I₆MnSbTl (P312), neutral lithium interstitial, 27-atom supercell, referenced to the pure elements
functional: r2SCAN meta-GGA
defect formation energy: -0.7 eV

BiInSb₆Te₁₂ (P1), neutral tellurium monovacancy (site 1 of 12), 40-atom supercell, referenced to the pure elements
functional: PBEsol+D3(BJ)
remark: doubtful: it includes the strain energy of another functional's geometry
defect formation energy: 2.0 eV

Cu₈Mg₃Y (Cm), neutral antisite magnesium on the copper sublattice (site 4 of 4), 36-atom supercell, referenced to the pure elements
functional: r²SCAN+SOC
remark: doubtful: it includes the strain energy of another functional's geometry
defect formation energy: 0.5 eV

Ba₃CaSe₄ (P4/mmm), neutral calcium monovacancy, 32-atom supercell, referenced to the pure elements
functional: DFT (PBEsol)
defect formation energy: 6.2 eV

Mo₆Nb₅Ti (Immm), neutral antisite titanium on the molybdenum sublattice (next to 7 Nb and 1 Ti), 24-atom supercell, referenced to the pure elements
functional: DFT (PBEsol)
defect formation energy: 0.2 eV

TaTi (P4/mmm), neutral antisite titanium on the tantalum sublattice (8-fold site), in the titanium-rich limit, using a cell of 32 atoms
functional: MACE-MPA-0 (machine-learned potential)
defect formation energy: 0.2 eV

BrH₃O, neutral bromine monovacancy in a sheet, 35-atom supercell, referenced to the pure elements
functional: MS-B86bl
remark: doubtful: it includes the strain energy of another functional's geometry
defect formation energy: 3.7 eV

Rh₃Sc₂Y (P4/mmm), neutral antisite rhodium on the yttrium sublattice, 24-atom supercell, referenced to the pure elements
functional: SevenNet-l3i5 (machine-learned potential)
defect formation energy: 1.5 eV

MgIr2 (P63/mmc), neutral Ir vacancy (12-fold site), 36-atom cell, Ir-rich
functional: optPBE-vdW
remark: doubtful: it includes the strain energy of another functional's geometry
defect formation energy: 0.7 eV

O₈PbZr₃ (I4̄2m), neutral oxygen monovacancy (3-fold site), 24-atom supercell, referenced to the pure elements
functional: r²SCAN+rVV10
defect formation energy: 2.5 eV

Cd₂HgTe₃ (C2), neutral tellurium monovacancy (4-fold site), 24-atom supercell, referenced to the pure elements
functional: HSE06 hybrid DFT
remark: doubtful: it includes the strain energy of another functional's geometry
defect formation energy: 1.7 eV

K₂SeSnTe (P1̄), neutral antisite tin on the selenium sublattice, 30-atom supercell, referenced to the pure elements
functional: PET-MAD-S 1.6 (machine-learned potential)
defect formation energy: 3.5 eV

CdSeTe₄Zn₄ (Cm), neutral zinc monovacancy (site 1 of 4), 30-atom supercell, referenced to the pure elements
functional: LAK
remark: doubtful: it includes the strain energy of another functional's geometry
defect formation energy: 2.4 eV

GeIrTi (P6̄m2), neutral carbon interstitial, 36-atom supercell, referenced to the pure elements
functional: r2SCAN meta-GGA
defect formation energy: 1.7 eV

LaP₂Pt₂Sr (P6₃/mmc), neutral interstitial platinum, 48-atom supercell, referenced to the pure elements
functional: r2SCAN meta-GGA
defect formation energy: 1.0 eV

STeY₂ (P6₃/mmc), neutral sulfur monovacancy, 32-atom supercell, referenced to the pure elements
functional: HSE06 hybrid DFT
remark: doubtful: it includes the strain energy of another functional's geometry
defect formation energy: 5.0 eV

Ag₂Ge₂LaSr (P3̄m1), neutral carbon interstitial, 24-atom supercell, referenced to the pure elements
functional: DFT (PBEsol)
defect formation energy: 1.9 eV

Sn2Pt2S7Te (Cm), neutral S vacancy (site 3 of 5), 24-atom cell, from the pure elements
functional: PET-OMat-S+D3(BJ) (machine-learned potential)
defect formation energy: 1.8 eV

AsCaHZn (R3̄m), neutral hydrogen monovacancy, 56-atom supercell, referenced to the pure elements
functional: DFT (PBEsol)
defect formation energy: 1.0 eV

C₂Ge₂Nb₃Ti (P3m1), neutral interstitial carbon, 32-atom supercell, referenced to the pure elements
functional: r2SCAN meta-GGA
defect formation energy: 1.1 eV

LaSeSrTe (R3m), neutral selenium monovacancy, 28-atom supercell, referenced to the pure elements
functional: HSE06 hybrid DFT
remark: doubtful: it includes the strain energy of another functional's geometry
defect formation energy: 4.8 eV

C₂Hf₂NZr (P3̄m1), neutral antisite nitrogen on the carbon sublattice, 24-atom supercell, referenced to the pure elements
functional: r2SCAN meta-GGA
defect formation energy: -1.7 eV

Al₃N₂P (Cm), neutral nitrogen monovacancy (site 1 of 4), 36-atom supercell, referenced to the pure elements
functional: r2SCAN meta-GGA
defect formation energy: 4.5 eV

TaW3S5Se3 (Cm), neutral S-on-Se antisite (site 1 of 3), 24-atom cell, from the pure elements
functional: rVV10
defect formation energy: -0.6 eV

Cu₂ScSi₂ (I4/mmm), neutral silicon monovacancy, 25-atom supercell, referenced to the pure elements
functional: mBEEF
remark: doubtful: it includes the strain energy of another functional's geometry
defect formation energy: 1.8 eV

GaNi₅Se₈ (I4̄m2), neutral nickel monovacancy (6-fold site), 28-atom supercell, referenced to the pure elements
functional: MACE-MPA-0 (machine-learned potential)
defect formation energy: 1.3 eV

CoCu₄Ni₃ (P4̄m2), neutral antisite cobalt on the nickel sublattice (next to 8 Cu and 4 Ni), 32-atom supercell, referenced to the pure elements
functional: DFT (PBEsol)
defect formation energy: 0.4 eV

Y3Ni8Ag (Cm), neutral Y vacancy (next to 1 Ag, 12 Ni and 3 Y), 36-atom cell, from the pure elements
functional: DFT (PBEsol)
remark: doubtful: it relaxed to a cell whose proportions differ from the given one's by over 8%
defect formation energy: 2.5 eV

KRbSe₅ (Cm), neutral interstitial rubidium, 28-atom supercell, referenced to the pure elements
functional: HSE06 hybrid DFT
remark: doubtful: it includes the strain energy of another functional's geometry
defect formation energy: -0.1 eV

GaRh₆Sc₅ (Immm), neutral scandium monovacancy (site 3 of 3), 24-atom supercell, referenced to the pure elements
functional: vdW-DF3-opt1
remark: doubtful: it includes the strain energy of another functional's geometry
defect formation energy: 3.6 eV

GeI₂SeSr₄ (P2/m), neutral selenium monovacancy, 32-atom supercell, referenced to the pure elements
functional: HSE06 hybrid DFT
remark: doubtful: it includes the strain energy of another functional's geometry
defect formation energy: 4.7 eV

Ag₅IrSc₆ (C2/m), neutral silver monovacancy (site 1 of 3), 36-atom supercell, referenced to the pure elements
functional: DFT (PBEsol)
defect formation energy: 1.1 eV